Computed values

the reaction SiI3* → SiI2* + I* on Mo(321); rev-vdW-DF2 (remark: a reactant or product has no intact minimum; further bonds break past the saddle); r(I···Si) of the scissile bond in the transition structure: 2.90 angstrom; transition-state imaginary-mode wavenumber with immobile slab atoms, sign dropped: 35 cm^-1; net Bader charge of the adsorbate at the transition state: -0.80 e; ZPE correction to the forward barrier: 0.00 eV
gas-phase reaction AlF2 → AlF + F; PBE0-D3(BJ); Al-F bond length to the leaving ligand in the reactant: 1.647 angstrom; total bond order to the leaving ligand (Wiberg-Mayer analysis): 0.69; relaxed force constant of the dissociating bond: 449 N/m; Q_Bader(L), L = leaving ligand, reactant geometry: -0.89 e; unrelaxed electronic dissociation energy: 441 kJ/mol
O-precovered W(110) (θ = 0.5 ML, threefold hollows, 2×1 structure), reaction MoF6 → MoF5* + F*, 1.13 nm² cell; RPBE//r2SCAN+rVV10 (remark: not checked against measurements; other bonds change too); reaction energy from the separated reactants to the adsorbed products: 0.27 eV
4H-carborundum (space group P63mc), Nb(C), 4H polytype, quasi-cubic (k) C site, charge +2, 1 unpaired electron, Nb relaxed off the site, no free-carrier scattering, 1e20 defects/cm³; r2SCAN + T-matrix and Boltzmann transport (remark: this method missed its lab check on dopants that give free carriers; the defect's scattering is probably a little low; leaves out scattering by the defect's spin or reorientation); average phonon-defect scattering rate at 2 THz: 1.1 ns⁻¹; average phonon-defect scattering rate at 3 THz: 9.1 ns⁻¹; average phonon-defect scattering rate at 4 THz: 130 ns⁻¹; average phonon-defect scattering rate at 6 THz: 190 ns⁻¹; average phonon-defect scattering rate at 8 THz: 210 ns⁻¹; average phonon-defect scattering rate at 12 THz: 230 ns⁻¹
reaction 3 Al(CH3CH(CH2)CH3)3(g) + Ti(N(CH3)2)4(g) → Al3Ti(s) + 9 CH3C(CH2)CH3(g) + 4 CH3NCH2(g) + 13/2 H2(g); rev-vdW-DF2 (remark: this method missed its lab check, putting depositions too far uphill); electronic reaction energy ΔEr: 11.24 eV; free energy of reaction, ΔGr, at 200 °C and a partial pressure of 1 bar for each gas: -1.39 eV; free energy of reaction, ΔGr, at 300 °C and a partial pressure of 1 bar for each gas: -3.61 eV; free energy of reaction, ΔGr, at 400 °C and a partial pressure of 1 bar for each gas: -5.84 eV
O-vacancy defect near the interface of an amorphous Al2O3 film on amorphous InGa3Zn2O8, 1.2 Å into the amorphous Al2O3 from interface 1, total charge 0, reaction: the O vacancy + H2 → 2 H on its cations; HISS + transition-state theory with a kT/h prefactor (remark: one path at one site in one model; not checked against measurements); lg(kf/s⁻¹), ZPE-corrected, at 125 °C: 6.5; lg(kf/s⁻¹), ZPE-corrected, at 400 °C: 9.3
rutile cell of 8 TiO2 formula units in which tin replaces 4 of the titanium atoms, one quasi-random cell, stress-free, space group Cm, the ideal rutile cell's axes a ≤ b, single domain at 0 K and fixed strain; PBEsol (remark: the same calculation in r2SCAN+rVV10 missed its lab check; the cell is polar, so this may be a frozen ferroelectric's response; undoped rutile TiO2 comes out much too soft); minimum principal static relative permittivity: 28.6; intermediate principal value of the static permittivity tensor: 45.7; largest principal static dielectric constant: 50.6
the reaction CH3NC(CH3)NC* → CH2NC(CH3)NC* + H* on Ru(0001); r2SCAN+rVV10//rev-vdW-DF2 (remark: the same calculation in rev-vdW-DF2 missed its lab check); transition-state energy relative to the adsorbed reactant: 0.43 eV
amorphous In-Ga-Zn oxide (In:Ga:Zn = 4:2:3), O atom (bonded to 2 In and 2 Ga; to 1 In and 2 Ga without the defect; 3.97 Å from the defect) at an O vacancy (charge +2; the missing O was bonded to 1 In, 2 Ga and 1 Zn; nearest metals In at 2.2 Å, Ga at 2.2 Å, Ga at 2.4 Å, Zn at 3.1 Å and Ga at 3.2 Å); HSE06 on r2SCAN geometries (remark: such values missed their lab check; a learned potential made the glass; the structure isn't a minimum in HSE06); ¹⁷O quadrupolar coupling constant C_Q: 4.01 MHz
Si at the Cu site of the metastable Σ5 (310)[001] symmetric tilt boundary in θ-phase CuAl2, substituting for Cu 3.0 Å from the boundary plane, one solute atom per 0.91 nm²; r2SCAN (remark: not checked against measurements); energy change on moving the solute from a substitutional site in bulk CuAl2 to the segregation site: 0.08 eV
clean Si(001)-(2×1) apart from the reaction site, reaction SiH3* → SiH2* + H* (decomposition of an adsorbed fragment; the group's H moves to a surface Si atom that is three or more bonds from its site, and its Si atom bonds to a surface Si atom that is two bonds from its site) at the two atoms of one dimer (Si-SiH3 and Si-H), 2.36 nm² cell; RPBE//r2SCAN+rVV10 (remark: not checked against measurements; a bare dimer is flat rather than buckled in some state); E_rxn: -0.26 eV; reaction energy to the product, at the best site found: -0.67 eV
gaseous Mg(mmp)2, mmp: 1-methoxy-2-methyl-2-propoxo; PBE0-D3(BJ); electric dipole moment: 2.98 D; highest occupied molecular orbital eigenvalue, ε_HOMO: -6.37 eV; calculated HOMO–LUMO gap: 6.04 eV; E_ZPVE: 835.7 kJ/mol; standard molar entropy at 298 K: 575 J/(mol K); harmonic IR peak position of the most intense band: 1147 cm^-1
a-Si3N4 slab terminated by NH2 (4.3 nm⁻²) and NH (4.3 nm⁻²), reaction [C5H7O2]* + MoCp2H2 → H* + [C5H7O2]MoH(C5H5)2 (MoCp2H2 = bis(cyclopentadienyl)dihydridomolybdenum) at a full inhibitor layer of acetylacetone (enol) (bound by Hacac + NH2* → C5H7O2* + NH3; 3.4 per nm²), less one molecule per cell,, 1.16 nm² cell, gas at 10 Pa; transition-state theory on HSE06-D3(BJ)//r2SCAN+rVV10 (remark: not checked against measurements; a higher saddle may lie on the way; a spectator ligand has slipped on or left its metal; an unconfirmed saddle; its edge-sharing tetrahedra may be unusually reactive; one patch of a glass that a learned potential made; the slab has a lower form; with estimated vibrations); log k (base 10, k in s⁻¹) for the surface reaction from the adsorbed state at 250 °C: -35.1
cyclo[CH2CH2CH2CHCH] adsorbed on Si-terminated tetragonal MoSi2(112); detailed balance with unit sticking on rev-vdW-DF2 (remark: this method missed its lab check on binding energies); base-10 logarithm of the desorption rate constant in s⁻¹ at 200 °C: 4.3; base-10 logarithm of the desorption rate constant in s⁻¹ at 300 °C: 6.7; base-10 logarithm of the desorption rate constant in s⁻¹ at 400 °C: 8.4
InGaZnO4 in the amorphous phase, Ga atom (bonded to 4 O; 2.27 Å from the defect) at interstitial H (charge -1; as a hydroxyl; nearest metals Ga at 2.3 Å, Ga at 2.4 Å, Ga at 2.7 Å, Zn at 2.7 Å and Zn at 2.7 Å); r2SCAN (remark: such values missed their lab check; a learned potential made the glass; the structure isn't a minimum in HSE06; it may ionize in a larger cell; metals trap two of the electrons, and in HSE06 such forms are almost never as stable as charge +1; includes a lasting rearrangement of the glass); ⁷¹Ga quadrupolar coupling constant C_Q: -10.8 MHz; EFG asymmetry parameter η: 0.60
gaseous BH2(OiPr), name: isopropoxyborane; ωB97M-V//ωB97X-D3(BJ); change in cation energy upon geometry optimization from the neutral structure: -0.87 eV
GaAs (space group F-43m), Lomer edge dislocation, Burgers vector 1/2⟨110⟩, line along ⟨110⟩, glide plane (001), core structure: 5/7 ring, dipole array with cores 20 Å apart; HSE06 on r2SCAN geometries (remark: not checked against measurements; the crystal between the cell's cores is strongly sheared); E/L (core + elastic), As/Ga core average: 1.050 eV/Å
atomic Br adsorbed on Si-terminated tetragonal WSi2(112); detailed balance with unit sticking on r2SCAN+rVV10//rev-vdW-DF2 (remark: the same calculation in rev-vdW-DF2 missed its lab check on binding energies); base-10 logarithm of the desorption rate constant in s⁻¹ at 200 °C: -22.0; base-10 logarithm of the desorption rate constant in s⁻¹ at 300 °C: -15.8; base-10 logarithm of the desorption rate constant in s⁻¹ at 400 °C: -11.4
aluminium nitride, Si(Al), charge +1, no free-carrier scattering, 1e20 defects/cm³, averaged over directions; r2SCAN + T-matrix and Boltzmann transport (remark: this method missed its lab check on dopants that give free carriers; the defect's scattering is probably a little low); lattice thermal conductivity (T = 300 K, boundary mean free path Λb = 20 nm): 35.0 W m-1 K-1; lattice thermal conductivity (T = 300 K, boundary mean free path Λb = 100 nm): 93.0 W m-1 K-1; lattice thermal conductivity (T = 300 K, boundary mean free path Λb = 1000 nm): 199 W m-1 K-1
amorphous SiO2 with 4.1 Si-CH3 groups/nm², C atom (in C4H10Al; bonded to 2 H, C and Al; one of 2 alike) of reacted AlEt3 (split into C4H10Al (on O) and C2H5 (on Si)), coverage 0.69 per nm²; r2SCAN ΔSCF on r2SCAN+rVV10 geometries (remark: not checked against measurements; one small patch, and a learned potential made the glass; other products may be lower); C 1s binding energy shift relative to C bonded to 2 H, C and Al in gas-phase triethylaluminum: -0.27 eV; initial-state part of the C 1s shift (relative to C bonded to 2 H, C and Al in gaseous AlEt3): 0.37 eV; final-state (screening) part of the C 1s shift (relative to C bonded to 2 H, C and Al in gaseous AlEt3): -0.64 eV
Cu (space group Fm-3m), W migration by the vacancy mechanism, on Cu's site, paired with a vacancy of Cu; r2SCAN (remark: this method missed its lab check on differences between solutes); diffusion activation energy at the equilibrium vacancy concentration: 2.26 eV; activation energy of diffusion at a fixed vacancy concentration: 1.10 eV
the gas-phase reaction BMe2(NHiPr) → BMe2 + NHiPr; PBE0-D3(BJ) (remark: not checked against measurements); bond-breaking enthalpy at 298 K: 531.3 kJ/mol; reaction entropy at a temperature of 298 K and a pressure of 1 bar: 202 J/(mol K)
Co_Hf defect in a free-standing 1T-HfS2 monolayer; HSE06 (remark: such sites, shapes and spins missed their lab check); d(Co–S) to the nearest neighbour at q = -2: 2.56 angstrom; Bader charge of the Co atom in charge state -2: 1.08 e
rutile SnO2 (space group P42/mnm), Ru on Sn's site, in the growth that favours it most, with chemical potentials relative to the elements of -1.39 eV for Ru and -3.41 eV for Sn; r2SCAN with HSE06 band edges (remark: not checked against measurements); energy of formation for net charge +2 with the electron chemical potential at the VBM: -1.78 eV; energy of formation for net charge +1 with the electron chemical potential at the VBM: -1.35 eV; energy of formation for net charge 0 with the electron chemical potential at the VBM: 0.36 eV; energy of formation for net charge -1 with the electron chemical potential at the VBM: 3.77 eV; formation energy ΔEf with the Fermi level at the center of the bandgap: 0.08 eV
5-layer stack of WSe2 in AbA BcB CbC BcB CaC stacking, sites lettered from the bottom, anions in capitals; rev-vdW-DF2 with spin-orbit coupling (remark: not checked against measurements); CB edge position (0.56 of the way from the zone centre to K) vs. top vacuum level: -4.154 eV; projected weight of the lowest-energy conduction band state on layer 1 from the bottom: 20 %; projected weight of the lowest-energy conduction band state on layer 2 from the bottom: 31 %; projected weight of the lowest-energy conduction band state on layer 3 from the bottom: 19 %; projected weight of the lowest-energy conduction band state on layer 4 from the bottom: 23 %; projected weight of the lowest-energy conduction band state on layer 5 from the bottom: 7 %
hydroxylated monoclinic ZrO2(-111), with 4.5 bridging OH per nm², surface O atom (bonded to 3 Zr, and to C of the adsorbate; 0.9 Å below the adsorbate-free surface's top heavy atom) beside intact adsorbed HCOOH, coverage 0.75 per nm²; HSE06 ΔSCF on r2SCAN+rVV10 geometries (remark: its lab check passed, but had no case like this; at best metastable, as a reacted form is lower; a bond of the surface opens); O 1s core-level binding energy (CLBE, from the surface's pre-adsorption vacuum level, aligned to one measured peak): 536.26 eV; XPS chemical shift of O 1s from the substrate component: 1.62 eV
amorphous In-Ga oxide (In:Ga = 3:1), Ga atom (neighbours O at 1.86, 1.89 and 1.89 Å; H at 1.53 Å; nearest metal In at 3.00 Å; 1.53 Å from the defect) at an O vacancy holding two H (charge 0; as two H on metals; the missing O was bonded to 1 In and 2 Ga; nearest metals Ga at 1.8 Å, In at 2.2 Å, Ga at 2.5 Å, Ga at 2.9 Å and Ga at 3.5 Å); LAK on r2SCAN geometries (remark: such values missed their lab check; a learned potential made the glass); ⁷¹Ga quadrupolar coupling constant C_Q: -33.4 MHz; EFG asymmetry parameter η: 0.24
titanium disilicide (space group Fddd), carbon trapped by the silicon vacancy, C next to 3 Si and 1 Ti, including the vacancy's formation, C taken from CH4 with release of H2, removed Si referred to the pure element; r2SCAN+rVV10 on rescaled r2SCAN geometries (remark: not checked against measurements); solution energy without ZPE correction: 4.27 eV; ZPE-corrected solution energy (ZPE from r2SCAN): 3.69 eV
slab model of the orthorhombic Pbcn Hf0.5Zr0.5O2 (100) surface (free-standing, 6 cation layers), indexed on a 4.9 × 5.7 × 5.2 Å cell, Hf and Zr in alternate planes, bare; r2SCAN+rVV10 (remark: not checked against measurements); mean surface M–(μ_2-O) bond distance: 1.97 angstrom; mean net Bader charge of surface O coordinated to 2 metal atoms: -1.23 e; mean surface M–(μ_3-O) bond distance: 2.08 angstrom; mean net Bader charge of surface O coordinated to 3 metal atoms: -1.32 e
oxygen vacancy with incorporated fluorine near the interface between amorphous HfO2 and the amorphous InGaZn4O7 beneath it, 2.7 Å into the amorphous InGaZn4O7 from interface 1; HSE06 (remark: one site in one model; shallow levels aren't counted); stable charge state across the a-InGaZn4O7 band gap: 1 e
clean InAs(110), reaction Te (adatom) + As (top layer) → Te (top layer) + As (adatom) (an adatom's exchange into the top layer), 1.57 nm² cell; rev-vdW-DF2//r2SCAN+rVV10 (remark: not checked against measurements; a lower path may exist); activation energy barrier (Ea): 1.05 eV; reverse reaction barrier: 0.71 eV
neutral Mg atom interacting with a neutral W atom in vacuum, lowest electronic state found, head-on collision, by centre-of-mass energy; scalar-relativistic PBE0 (remark: not checked against measurements); turning-point distance for a collision energy of 300 eV: 0.764 angstrom; turning-point distance for a collision energy of 1000 eV: 0.540 angstrom; turning-point distance for a collision energy of 3000 eV: 0.3732 angstrom